| Formula | Symmetry | System | Functional | Remark | Result |
|---|---|---|---|---|---|
| attack of HF2⁻ on Si(OH)3-CH2SiH3 (a cluster representing SiC or SiCO) with Si–C cleavage in water | - | 2 further explicit waters, etchant at 1 mol/L, an alternative to the lowest path found, dissociative path | ωB97M-V/C-PCM//B3LYP-D4 | this method missed its lab check | Δ‡G at 25 °C (greatest increase from the reactants or any preceding local minimum) 179.5 kJ/mol |
| a-In-Zn-O (cation ratio In:Zn = 5:1) | - | O atom (bonded to 3 In and 1 Zn; 3.75 Å from the defect) at interstitial H (charge -1; as a hydroxyl; nearest metals In at 2.7 Å, In at 2.8 Å, In at 2.8 Å, In at 2.8 Å and In at 2.9 Å) | HSE06 on r2SCAN geometries | such values missed their lab check; a learned potential made the glass; metals trap two of the electrons, and in HSE06 such forms are almost never as stable as charge +1; includes a lasting rearrangement of the glass; the sign means little, as η is near 1 | C_Q (e²qQ/h) of ¹⁷O 3.56 MHz |
| Si in place of Hf at the 180° domain wall on (010) in polar orthorhombic (Pca21) HfO2 | - | with the tetragonal pattern kept and the polar layers in register, at -1% biaxial strain across the polar axis, charge 0, defect at (0, 0, 0) of the non-polar parent's cell, one defect per 53 Å² of wall | r2SCAN+rVV10 | not checked against measurements | energy difference between the two domains (absolute value) 0.000 eV |
| amorphous Ga-Zn oxide (Ga:Zn = 2:1) | - | O atom (bonded to 2 Ga and 2 Zn; 3.87 Å from the defect) at an O vacancy holding one H (charge +1; as H on metal; the missing O was bonded to 3 Ga; nearest metals Ga at 1.8 Å, Ga at 2.0 Å, Ga at 2.3 Å, Zn at 3.2 Å and Ga at 3.3 Å) | HSE06 on r2SCAN geometries | such values missed their lab check; a learned potential made the glass; the sign means little, as η is near 1 | C_Q (e²qQ/h) of ¹⁷O -2.45 MHz |
| Al(CH3CH(CH2)CH3)2 adspecies on the (110) surface of Al/Rh-terminated RhAl | - | - | r2SCAN+rVV10//rev-vdW-DF2 | the same calculation in rev-vdW-DF2 missed its lab check | formation energy E_f with respect to solid aluminum and gaseous CH4 and H2 3.56 eV |
| low-density amorphous InGaZnO4 (5.24 g/cm³) | - | Ga atom (bonded to 4 O; 3.80 Å from the defect) at interstitial H (charge -1; as a hydroxyl; nearest metals Zn at 2.5 Å, In at 2.5 Å, In at 2.6 Å, Zn at 2.6 Å and In at 3.6 Å) | LAK on r2SCAN geometries | such values missed their lab check; a learned potential made the glass; metals trap two of the electrons, and in HSE06 such forms are almost never as stable as charge +1; includes a lasting rearrangement of the glass | ⁷¹Ga quadrupolar coupling constant C_Q 14.8 MHz |
| cubic AlRu | Pm-3m, #221 | Al-site Si | DFT-r2SCAN | not checked against measurements | relative formation energy of Si (most stable site = 0) under extreme Ru-rich conditions, at which a native defect forms at no energy cost 0.00 eV; relative formation energy of Si (most stable site = 0) under extreme Al-rich conditions, at which a native defect forms at no energy cost 0.00 eV; E_f − E_f,min for Si sites at mid-range chemical potentials 0.00 eV |
| Cu (111), bare | - | MoO2Cl2 adsorbed, lateral cell area: 0.88 nm² | r2SCAN+rVV10 | - | Δμz of the cell on adsorption, with z along the outward normal and positive meaning positive end outward -0.26 e Å; work function change upon adsorption 0.55 eV; ZPE correction to E_ads -0.01 eV; entropy change on adsorption (harmonic approximation, 250 °C, 1 bar) -167 J/(mol K) |
| reaction NiCp2* + H* → Ni(Cp)* + CpH* on Si-terminated NiSi2(111) | - | - | RPBE//rev-vdW-DF2 | the path may rise further; only an estimate, as no saddle converged | barrier height from the separately adsorbed reactants 0.61 eV |
| the gas-phase silylation MoO2Cl2 + Si2Cl6 → MoO2(SiCl3)Cl + SiCl4 | - | - | ωB97M-V//ωB97X-D3(BJ) | not checked against measurements; a species has a lower, rearranged form | reaction enthalpy ΔHr (298 K) 17.2 kJ/mol; Gibbs free energy change for the reaction at 100 °C and 1 bar 15.5 kJ/mol; Gibbs free energy change for the reaction at 200 °C and 1 bar 15.1 kJ/mol; Gibbs free energy change for the reaction at 300 °C and 1 bar 14.8 kJ/mol; Gibbs free energy change for the reaction at 400 °C and 1 bar 14.4 kJ/mol |
| restructured clean m-HfO2(001) after adsorption of 8.5 HCl molecules per nm² | - | removal of one surface atom as H2O(g), lateral cell area of 1.05 nm² | HSE06//r2SCAN+rVV10 | not checked against measurements; a rebuilt layer, which a real surface needn't reach; an upper bound | lowest removal energy found among the sites, with any ligands supplied by the surface 2.10 eV |
| cubic CoSi | P213, #198 | free-standing [111] NW (diameter 0.75 nm), longitudinal transport at 300 K, one 32-atom Co16Si16 unit per period | DFT-r2SCAN | not checked against measurements; partly reconstructed from the ideal cut; a lower magnetic state may have been missed; magnetic here, unlike the bulk, perhaps spuriously | ballistic Landauer conductance at μ − EF = -0.2 eV 1.15 G₀; ballistic Landauer conductance at μ − EF = -0.1 eV 0.834 G₀; ballistic Landauer conductance at μ − EF = +0.1 eV 0.671 G₀; ballistic Landauer conductance at μ − EF = +0.2 eV 1.43 G₀ |
| migration of the P atom deeper into Ir at its (111) surface | - | 1.7 P atoms/nm², from its most stable site on the surface to that 2.15 to 4.3 Å deep | r2SCAN+rVV10 + harmonic transition-state theory on rescaled rev-vdW-DF2 geometries and vibrations | not checked against measurements; the saddle leads to a state with a displaced host atom | rate constant at 200 °C expressed as log₁₀(k/s⁻¹) -46.7; rate constant at 300 °C expressed as log₁₀(k/s⁻¹) -36.3; rate constant at 400 °C expressed as log₁₀(k/s⁻¹) -29.1 |
| polar Pca2₁ phase of Hf0.5Zr0.5O2 with 3.12 cat.% Ba and compensating vacancies on 1.56% of O sites | - | (111) layer strained biaxially by +2%, random alloy modelled by a single Zr16Hf15BaO63 SQS, no domain walls, long axis as 1 and polarization direction as 3, fluorite taken as the nonpolar reference | DFT (LDA) | not checked against measurements | elastic tensor component C11 338 GPa; elastic tensor component C22 358 GPa; elastic tensor component C33 358 GPa; elastic tensor component C23 115 GPa; elastic tensor component C13 102 GPa; elastic tensor component C12 126 GPa |
| a-In-Zn-O (cation ratio In:Zn = 1:3) | - | O atom (bonded to 1 In and 3 Zn; 3.58 Å from the defect) at interstitial H (charge +1; as a hydroxyl; nearest metals Zn at 2.5 Å, Zn at 2.5 Å, Zn at 2.6 Å, Zn at 2.6 Å and Zn at 2.6 Å) | DFT-r2SCAN | such values missed their lab check; a learned potential made the glass; includes a lasting rearrangement of the glass | C_Q (e²qQ/h) of ¹⁷O 2.54 MHz; quadrupolar asymmetry 0.72 |
| (La, Li) co-doped SrTiO3 perovskite (1 La and 1 Li on Sr sites per 4 f.u.) | - | lowest in energy of the arrangements tried, relaxed to σij = 0, Cm space group | DFT (LDA) | not checked against measurements | calculated band gap Eg 2.3 eV |